Relaxed structures from a DFT study of randomly placed F atoms on Si sites in NiSi2 (Fm-3m); 5.8 per 100 lattice sites, or 9% of the Si sites

They can include metastable forms, forms that only their symmetry keeps from distorting, and reference structures, such as a clean host or a free molecule. Many lattices were held, and may come from another functional. Learned potentials proposed many of the starting structures, and made any amorphous part.

A periodic cell (12 F, 69 Ni and 126 Si atoms), relaxed in PBEsol with the lattice free:
207
Lattice="5.3315 -8.0947 8.122 -10.8137 -8.1677 -2.6795 8.052 -8.0542 -10.8256" pbc="T T T"
Ni -2.716 -16.214 -13.433
Si -1.398 -14.901 -12.051
Ni -2.778 -13.585 -10.819
Ni -0.068 -16.267 -10.72
Ni 2.592 -13.525 -10.738
Ni 5.367 -10.681 -10.722
F -2.669 -12.184 -9.484
Si 1.207 -12.147 -9.462
Si 3.956 -12.1 -9.541
Si 3.96 -9.42 -9.471
Si -1.395 -17.622 -9.391
Si 1.288 -17.554 -9.382
Si -4.129 -14.899 -9.406
Si -1.398 -14.841 -9.409
Si 1.255 -14.84 -9.42
Si 3.969 -14.815 -9.434
Si 6.677 -12.077 -9.422
Si 6.745 -9.408 -9.424
Ni -2.729 -16.261 -8.064
Ni 2.641 -16.169 -8.055
Ni 5.267 -13.435 -8.089
Ni -2.852 -10.841 -8.135
Ni 2.59 -10.76 -8.11
Ni 5.325 -8.072 -8.145
Ni 0.005 -18.886 -7.988
Ni -0.034 -13.528 -8.046
Ni 8.013 -10.725 -8.02
Si -1.421 -14.814 -6.758
Si -1.458 -12.147 -6.751
Si 3.951 -12.093 -6.796
Si 6.703 -12.14 -6.781
Si 1.349 -9.367 -6.842
Si 3.998 -9.428 -6.801
Si 6.691 -9.36 -6.758
Si 1.308 -20.272 -6.66
Si -1.39 -17.562 -6.716
Si 1.305 -17.521 -6.697
Si -4.078 -14.943 -6.699
Si 1.294 -14.822 -6.729
Si 4.028 -14.825 -6.731
Si 6.689 -14.781 -6.694
Si -4.181 -12.253 -6.738
Si -6.928 -12.233 -6.692
Si 1.25 -12.123 -6.744
Si 9.454 -12.089 -6.714
Si 4.009 -6.764 -6.749
Si 3.986 -20.323 -6.588
Si 3.936 -17.471 -6.62
Si -3.742 -9.624 -6.613
F -0.366 -9.464 -6.649
Ni 5.339 -10.745 -5.461
Ni 2.645 -18.876 -5.353
Ni -0.071 -16.18 -5.404
Ni -2.78 -13.56 -5.369
Ni 2.668 -13.469 -5.41
Ni 8.015 -13.397 -5.358
Ni 2.612 -8.134 -5.42
Ni 5.317 -16.161 -5.309
Ni -5.489 -10.96 -5.29
Ni -2.832 -8.074 -5.334
Ni -0.066 -10.936 -5.21
Ni 5.271 -5.616 -5.235
Si 1.271 -20.247 -4.055
Si 6.72 -17.577 -4.05
Si -1.473 -17.502 -4.058
Si 9.372 -17.506 -4.075
Si -4.172 -14.874 -4.089
Si -1.439 -14.879 -4.057
Si 1.284 -14.826 -4.091
Si 6.704 -14.783 -4.062
Si 9.386 -14.817 -4.122
Si -4.09 -12.167 -4.064
Si 4.011 -12.089 -4.097
Si 6.688 -12.062 -4.08
Si 9.405 -12.098 -4.078
Si 3.971 -9.444 -4.077
Si 6.681 -9.417 -4.079
Si -1.385 -6.719 -4.128
Si 1.245 -6.724 -4.086
Si 6.681 -20.264 -4.016
Si 1.339 -17.477 -4.039
Si 3.963 -17.525 -3.965
Si 4.008 -14.773 -4.021
Si 12.102 -14.799 -3.998
Si -6.928 -12.197 -4.044
Si -1.478 -12.193 -4.023
Si 1.317 -12.184 -4.009
Si -9.394 -9.507 -3.967
Si -6.815 -9.535 -4.023
Si -4.166 -9.473 -4.006
Si -1.487 -9.444 -4.008
Si 1.272 -9.448 -4.025
Si 3.851 -6.757 -3.977
Si 3.972 -20.274 -3.936
F -4.171 -6.28 -2.962
Ni -0.057 -18.739 -2.883
Ni -2.862 -16.183 -2.758
Ni -5.447 -13.486 -2.782
Ni 5.328 -18.853 -2.738
Ni 2.636 -16.076 -2.725
Ni 8.011 -16.148 -2.723
Ni -0.076 -13.574 -2.734
Ni 10.725 -13.453 -2.734
Ni 5.359 -13.371 -2.712
Ni -2.816 -10.843 -2.67
Ni 2.677 -10.793 -2.715
Ni 8.041 -10.73 -2.731
Ni -0.064 -8.071 -2.736
Ni 5.304 -8.109 -2.73
Ni -8.129 -10.868 -2.609
Ni -5.562 -8.273 -2.571
Ni 2.559 -5.425 -2.649
Ni -2.413 -5.261 -2.605
F 0.09 -20.139 -1.392
Si -1.479 -17.541 -1.42
Si 1.291 -17.474 -1.395
Si 6.62 -17.51 -1.397
Si -4.155 -14.853 -1.386
Si -1.517 -14.849 -1.374
Si 3.962 -14.758 -1.394
Si 9.394 -14.81 -1.433
Si 6.743 -14.727 -1.433
Si -1.471 -12.255 -1.392
Si 1.298 -12.197 -1.432
Si 9.427 -12.056 -1.393
Si -1.407 -9.416 -1.423
Si 1.303 -9.393 -1.375
Si 6.67 -9.408 -1.378
Si 3.985 -6.706 -1.377
Si 3.945 -17.547 -1.31
Si 1.286 -14.841 -1.32
Si 12.037 -14.789 -1.318
Si -6.779 -12.187 -1.322
Si -4.162 -12.166 -1.327
Si 3.998 -12.096 -1.325
Si 6.741 -12.077 -1.341
Si -9.481 -9.604 -1.258
Si -6.842 -9.566 -1.261
Si -4.13 -9.49 -1.307
Si 3.982 -9.425 -1.331
Si -6.772 -6.837 -1.251
Si -4.154 -6.726 -1.285
Si -1.374 -6.746 -1.306
Si 1.233 -6.744 -1.342
Si 1.296 -4.019 -1.23
Si -1.278 -3.949 -1.218
Ni -0.055 -10.875 -0.346
Ni -0.156 -16.103 -0.16
Ni 5.385 -15.994 -0.208
Ni 8.134 -13.439 -0.066
Ni -2.883 -13.546 -0.029
Ni 2.638 -13.441 0.007
Ni 5.385 -10.738 -0.025
Ni -2.771 -8.136 -0.024
Ni 2.696 -8.024 -0.029
Ni -0.111 -5.422 0.042
Ni -5.441 -10.833 0.081
Si 6.74 -14.834 1.233
F -0.145 -17.565 1.301
Si -1.535 -14.898 1.311
Si 1.203 -14.944 1.336
Si 3.862 -14.943 1.309
Si 1.07 -12.449 1.298
Si 4.027 -12.105 1.322
Si 6.672 -12.143 1.327
F -1.309 -11.001 1.257
Si 4.045 -9.348 1.343
Si 4.095 -6.667 1.315
Si -4.078 -14.911 1.422
Si -4.12 -9.506 1.42
Si 6.708 -9.397 1.374
Si -1.448 -6.751 1.394
Si 9.244 -12.266 1.542
Si -6.685 -12.183 1.505
Si -4.074 -12.22 1.451
F 1.2 -10.753 1.533
Si -1.659 -9.358 1.534
Si 1.216 -7.34 1.484
F 1.275 -5.573 1.543
Ni 5.315 -13.651 2.47
Ni -0.291 -13.688 2.634
Ni 8.06 -10.754 2.604
Ni 5.407 -8.015 2.698
Ni -2.788 -16.234 2.781
Ni 2.862 -10.583 2.791
Ni -0.356 -8.206 2.798
Ni -5.371 -13.577 2.865
Ni -2.954 -10.833 2.944
Ni 2.937 -5.284 2.857
F 1.615 -12.583 2.975
F 1.972 -7.143 3.044
Si 3.933 -12.213 3.889
Si -1.441 -14.942 4.136
Si -1.433 -12.277 4.114
F 5.638 -12.022 4.068
Si 1.299 -9.363 4.124
Si 6.822 -9.425 4.062
Si 4.076 -9.334 4.13
Si -4.052 -14.941 4.172
Si -1.434 -9.585 4.177
Si 4.138 -6.747 4.19
Ni -0.042 -10.854 5.448
F 1.604 -11.891 5.524
Ni 2.751 -8.092 5.54
Ni -2.788 -13.615 5.568
Ni 5.388 -10.632 5.553
Si 3.999 -9.446 6.858

A periodic cell (12 F, 69 Ni and 126 Si atoms), relaxed in PBEsol with the lattice free:
207
Lattice="8.0795 8.1251 -5.3837 -10.7474 8.1149 -2.6691 -0.0059 8.1584 13.5006" pbc="T T T"
Si -3.966 14.876 -6.786
Si -1.384 15.036 -6.71
Ni -2.64 13.54 -5.353
Ni 0.031 10.677 -5.305
Si 1.336 12.195 -4.092
Si 3.986 12.248 -4.084
Si 1.33 14.906 -4.081
Si 4.081 6.746 -4
Si -1.286 9.449 -3.976
Si 1.384 9.439 -4.012
Si -3.966 9.529 -3.998
Si 6.702 9.485 -4.049
Si -1.309 12.138 -4.017
Si -6.69 12.168 -3.973
Si -3.941 12.201 -3.953
Si -1.33 14.918 -4.024
Si -3.971 14.799 -3.932
Ni -5.367 8.192 -2.773
F 4.113 9.603 -2.794
Ni 2.6 11.011 -2.762
Ni 2.703 5.348 -2.658
Ni 5.581 7.941 -2.657
Ni -0.003 8.047 -2.684
Ni -8.067 10.792 -2.699
Ni 0 13.57 -2.705
Ni -2.698 16.219 -2.652
Ni -2.608 10.825 -2.615
Ni -5.334 13.472 -2.599
Si -4.169 3.958 -1.367
Si -4.09 6.796 -1.38
Si -6.735 6.857 -1.399
Si -6.723 9.444 -1.371
Si -9.467 9.52 -1.361
Si -3.998 9.456 -1.379
Si -1.446 4.059 -1.318
Si 1.302 4.068 -1.329
Si 1.292 6.678 -1.343
Si 4.115 6.693 -1.328
Si -1.354 6.772 -1.319
Si -1.205 9.461 -1.287
Si 6.771 9.468 -1.335
Si -3.99 12.137 -1.291
Si -6.743 12.166 -1.295
Si -1.27 12.174 -1.311
Si 1.318 12.209 -1.331
Si 4.003 12.235 -1.337
Si -4.067 14.913 -1.274
Si -1.352 14.878 -1.35
Si 1.323 14.893 -1.348
Si -4.142 17.602 -1.323
Si -1.416 17.594 -1.292
F 2.497 9.583 -1.166
Si 4.197 9.248 -1.085
Ni 5.378 10.867 -0.073
Ni -2.718 2.749 0.047
Ni -0.08 5.365 0.031
Ni -5.408 5.488 -0.04
Ni -2.728 8.124 -0.004
Ni -8.108 8.209 0.035
Ni -5.369 10.742 -0.033
Ni -2.641 13.522 0.009
Ni 2.673 13.604 -0.002
Ni -0.044 16.212 -0.011
Ni -2.75 18.908 -0.009
Ni 2.697 7.686 0.063
Ni 0.012 10.861 0.124
Ni -5.321 16.246 0.086
Si 1.221 9.277 1.197
F 2.907 9.666 1.249
Si 1.305 4.017 1.322
Si -1.421 6.734 1.316
Si -4.071 6.76 1.334
Si -6.782 12.078 1.328
Si -4.022 12.124 1.282
Si 4.1 12.269 1.336
Si 1.277 14.862 1.323
Si 1.324 17.548 1.335
Si -1.404 17.616 1.34
Si -1.41 4.045 1.401
Si 1.247 6.705 1.448
Si -9.441 9.49 1.416
Si -6.747 9.499 1.38
Si -4.045 9.461 1.363
Si -1.409 9.467 1.376
Si -1.34 12.191 1.408
Si 6.697 12.165 1.377
Si 1.359 12.259 1.406
Si -4.051 14.86 1.351
Si -1.411 14.95 1.387
Si 3.99 14.893 1.417
Si -4.076 17.636 1.399
Si -9.425 12.191 1.481
Si 4.072 6.685 1.558
F -6.856 14.691 2.226
Ni -5.346 13.337 2.531
Ni 0.026 18.837 2.6
Ni 0.005 2.733 2.726
Ni 2.582 5.281 2.691
Ni -2.716 5.475 2.726
Ni -0.231 7.988 2.718
Ni -5.398 8.124 2.708
Ni -2.738 10.842 2.722
Ni -0.058 13.618 2.729
Ni 5.435 13.622 2.711
Ni 2.498 16.083 2.73
Ni -8.115 10.78 2.782
Ni 2.839 11.118 2.828
Ni -2.742 16.267 2.767
Ni -5.287 19.042 2.78
Ni -2.727 21.679 2.762
F 1.302 9.609 2.889
F -1.159 20.41 2.871
Si -3.975 14.755 3.905
Si -1.388 12.223 4.036
Si 6.805 12.219 4.037
Si -6.723 17.674 4.025
Si -1.36 4.09 4.056
Si -4.041 6.796 4.086
Si 1.31 6.776 4.074
Si -4.006 9.447 4.058
Si -6.749 9.473 4.091
Si -1.364 9.478 4.11
Si 4.085 9.54 4.086
Si -6.724 12.176 4.051
Si -4.081 12.183 4.056
Si 1.339 12.245 4.105
Si 4.156 12.279 4.13
Si 4.021 14.9 4.104
Si -1.348 14.962 4.095
Si 6.775 14.985 4.063
Si 1.264 17.504 4.101
Si -1.321 17.648 4.105
Si -3.998 17.672 4.135
Si -3.949 20.324 4.133
Si -1.372 6.74 4.159
Si -9.401 12.211 4.219
Si 1.306 14.832 4.174
F -5.608 14.947 4.325
F 0.618 20.46 4.835
Ni -8.023 13.581 5.344
Ni 2.904 18.693 5.296
Ni 2.738 8.117 5.397
Ni -5.345 10.762 5.416
Ni -0.08 10.94 5.39
Ni -2.734 13.608 5.396
Ni 5.386 16.27 5.425
Ni -0.041 5.382 5.457
Ni -2.702 8.109 5.504
Ni 2.71 13.55 5.501
Ni -0.036 16.197 5.51
Ni -2.644 18.968 5.504
Ni -5.369 16.493 5.574
F -7.16 15.31 6.193
Si 1.38 9.506 6.444
Si -1.532 20.723 6.359
Si 1.384 6.798 6.707
Si -4.024 9.485 6.705
Si -6.781 12.224 6.691
Si -4.065 12.215 6.731
Si -1.346 12.287 6.727
Si -9.486 14.712 6.687
Si 6.737 14.903 6.744
Si -1.263 6.812 6.799
Si -1.311 9.56 6.786
Si 1.3 12.205 6.775
Si 4.094 12.204 6.764
Si -1.421 14.933 6.819
Si 1.365 14.929 6.83
Si 4.063 14.94 6.798
Si -4.063 14.978 6.83
Si -1.338 17.603 6.815
Si 1.46 17.59 6.802
Si -6.603 17.879 6.795
Si -4.005 20.353 6.796
Si 4.072 17.57 6.905
Si -3.978 17.657 6.851
F 0.015 20.389 7
Ni -8.071 16.465 7.883
Ni 0.045 8.194 8.047
Ni 2.704 10.947 8.039
Ni -2.584 11.018 8.088
Ni -5.349 13.535 8.113
Ni 5.391 13.548 8.118
Ni -0.038 13.602 8.123
Ni 2.714 16.186 8.187
Ni -2.687 16.273 8.221
Ni -5.274 19.094 8.203
F -4.049 9.461 8.448
F 1.653 9.17 8.933
Si -6.357 11.789 9.129
Si -9.453 15.147 9.2
Si -6.741 15.067 9.221
Si -6.741 17.652 9.364
Si -1.288 9.544 9.475
Si -3.965 12.227 9.516
Si -1.338 12.249 9.512
Si 1.321 12.188 9.451
Si 4.023 12.254 9.464
Si -4.079 14.892 9.463
Si -1.356 14.908 9.509
Si 1.363 14.883 9.508
Ni -8.221 14.111 10.667
Ni -0.056 10.942 10.861
Ni -2.718 13.61 10.858
Si 1.323 9.548 12.023
Si -1.431 9.57 12.132
Ni -0.042 8.241 13.426

A periodic cell (12 F, 69 Ni and 126 Si atoms), relaxed in PBEsol with the lattice free:
207
Lattice="8.0787 8.1276 -5.3815 -10.7477 8.1165 -2.6711 -0.0021 8.1627 13.5036" pbc="T T T"
Si -3.962 14.886 -6.786
Si -1.384 15.039 -6.712
Ni 0.041 10.685 -5.3
Ni -2.64 13.547 -5.349
Si 6.703 9.485 -4.053
Si 1.344 12.201 -4.083
Si 3.993 12.251 -4.076
Si 1.333 14.909 -4.082
Si 4.078 6.752 -4.002
Si 1.39 9.44 -4.009
Si -3.964 9.537 -4
Si -1.279 9.456 -3.974
Si -1.306 12.143 -4.018
Si -6.694 12.174 -3.978
Si -3.942 12.208 -3.953
Si -1.327 14.924 -4.023
Si -3.974 14.808 -3.933
Ni -5.361 8.195 -2.779
F 4.104 9.585 -2.78
Ni 2.607 11.012 -2.757
Ni 2.699 5.354 -2.66
Ni 5.579 7.948 -2.659
Ni -0.002 8.051 -2.682
Ni -8.069 10.79 -2.712
Ni 0.001 13.574 -2.705
Ni -2.696 16.225 -2.655
Ni -2.607 10.831 -2.618
Ni -5.34 13.48 -2.601
Si -4.169 3.958 -1.366
Si -4.086 6.801 -1.38
Si -6.728 6.853 -1.407
Si -6.723 9.444 -1.38
Si -9.464 9.521 -1.365
Si -3.994 9.459 -1.383
Si -1.356 14.879 -1.35
Si -1.451 4.057 -1.323
Si 1.298 4.068 -1.335
Si 1.288 6.679 -1.342
Si 4.112 6.697 -1.329
Si -1.356 6.774 -1.321
Si -1.202 9.468 -1.288
Si 6.769 9.472 -1.332
Si -3.994 12.143 -1.297
Si -6.747 12.165 -1.303
Si -1.271 12.178 -1.31
Si 1.318 12.211 -1.329
Si 4.005 12.242 -1.334
Si -4.07 14.921 -1.278
Si 1.321 14.898 -1.347
Si -4.138 17.61 -1.325
Si -1.417 17.599 -1.292
F 2.491 9.594 -1.154
Si 4.189 9.25 -1.065
Ni 5.38 10.876 -0.07
Ni -2.719 2.746 0.047
Ni -0.086 5.363 0.027
Ni -5.399 5.49 -0.037
Ni -2.723 8.13 -0.005
Ni -8.102 8.207 0.028
Ni -5.37 10.742 -0.042
Ni -2.647 13.525 0.006
Ni 2.668 13.608 -0.001
Ni -0.05 16.212 -0.009
Ni -2.749 18.912 -0.005
Ni 2.693 7.681 0.069
Ni 0.012 10.866 0.128
Ni -5.323 16.259 0.08
Si 1.229 9.279 1.194
F 2.909 9.69 1.247
Si 1.301 4.013 1.315
Si -1.416 6.739 1.317
Si -4.064 6.764 1.335
Si -6.781 12.084 1.322
Si -4.021 12.119 1.277
Si 4.1 12.279 1.339
Si -4.065 14.862 1.345
Si 1.272 14.864 1.327
Si 1.324 17.544 1.334
Si -1.41 17.611 1.344
Si -1.412 4.045 1.401
Si 1.244 6.699 1.448
Si -9.439 9.49 1.408
Si -6.746 9.502 1.373
Si -4.045 9.463 1.359
Si -1.402 9.467 1.378
Si -1.345 12.195 1.409
Si 6.7 12.172 1.382
Si 1.354 12.266 1.412
Si 3.99 14.898 1.414
Si -1.423 14.952 1.389
Si -4.079 17.643 1.402
Si -9.428 12.192 1.479
Si 4.068 6.686 1.57
F -6.783 14.732 2.289
Ni -5.34 13.328 2.535
Ni 0.026 18.832 2.598
Ni 0.003 2.731 2.725
Ni 2.578 5.274 2.688
Ni -2.709 5.481 2.73
Ni -0.22 7.988 2.723
Ni -5.399 8.125 2.706
Ni -2.735 10.839 2.723
Ni -0.068 13.623 2.734
Ni 5.437 13.632 2.712
Ni 2.499 16.084 2.732
Ni -8.115 10.781 2.775
Ni 2.84 11.127 2.832
Ni -2.76 16.264 2.772
Ni -5.283 19.057 2.784
Ni -2.722 21.683 2.758
F 1.312 9.602 2.889
F -1.176 20.393 2.87
Si -3.985 14.727 3.895
Si -1.393 12.225 4.042
Si 6.805 12.225 4.036
Si -6.712 17.685 4.034
Si -1.354 4.096 4.059
Si -4.04 6.799 4.087
Si 1.334 6.776 4.077
Si -4.006 9.445 4.056
Si -6.753 9.472 4.087
Si -1.356 9.479 4.111
Si 4.086 9.55 4.09
Si -6.728 12.174 4.051
Si -4.08 12.172 4.061
Si 1.336 12.249 4.107
Si 4.157 12.288 4.133
Si 4.022 14.905 4.107
Si -1.36 14.965 4.1
Si 6.777 14.992 4.064
Si 1.266 17.506 4.102
Si -1.324 17.648 4.104
Si -3.989 17.689 4.136
Si -3.942 20.335 4.139
Si -1.362 6.744 4.163
Si -9.401 12.208 4.217
Si 1.302 14.836 4.173
F -5.588 14.924 4.418
F 0.587 20.454 4.823
Ni -8.027 13.572 5.35
Ni 2.896 18.704 5.303
Ni 2.759 8.119 5.412
Ni -5.348 10.756 5.415
Ni -0.079 10.944 5.394
Ni -2.739 13.609 5.406
Ni 5.392 16.276 5.429
Ni -0.032 5.388 5.464
Ni -2.699 8.112 5.503
Ni 2.709 13.557 5.502
Ni -0.04 16.202 5.508
Ni -2.631 18.984 5.51
Ni -5.349 16.516 5.581
F -7.203 15.329 6.232
Si 1.389 9.51 6.435
Si -1.516 20.727 6.385
Si 1.395 6.8 6.712
Si -4.013 9.495 6.705
Si -6.778 12.22 6.693
Si -4.073 12.215 6.734
Si -1.346 12.294 6.731
Si -9.49 14.72 6.678
Si 6.747 14.909 6.745
Si -1.258 6.821 6.8
Si -1.311 9.564 6.787
Si 1.3 12.213 6.777
Si 4.097 12.217 6.768
Si -1.422 14.939 6.821
Si 1.362 14.935 6.827
Si 4.066 14.946 6.798
Si -4.057 14.991 6.846
Si -1.324 17.617 6.819
Si 1.458 17.594 6.803
Si -6.596 17.895 6.792
Si -3.998 20.366 6.798
Si 4.073 17.577 6.905
Si -3.962 17.674 6.859
F 0.043 20.412 7.013
Ni -8.057 16.463 7.873
Ni 0.052 8.202 8.047
Ni 2.708 10.96 8.043
Ni -2.587 11.021 8.087
Ni -5.35 13.539 8.119
Ni -0.039 13.612 8.125
Ni 5.398 13.56 8.123
Ni 2.714 16.19 8.183
Ni -2.674 16.288 8.229
Ni -5.271 19.107 8.205
F -4.054 9.453 8.447
F 1.652 9.203 8.923
Si -6.363 11.792 9.132
Si -6.732 15.069 9.232
Si -9.446 15.15 9.191
Si -6.735 17.656 9.359
Si -1.289 9.55 9.474
Si -3.968 12.228 9.521
Si 1.321 12.202 9.451
Si -1.339 12.254 9.51
Si 4.028 12.267 9.468
Si -4.07 14.898 9.461
Si -1.352 14.916 9.515
Si 1.363 14.891 9.508
Ni -8.22 14.114 10.666
Ni -0.054 10.948 10.857
Ni -2.717 13.614 10.858
Si 1.332 9.548 12.007
Si -1.425 9.575 12.134
Ni -0.03 8.246 13.421
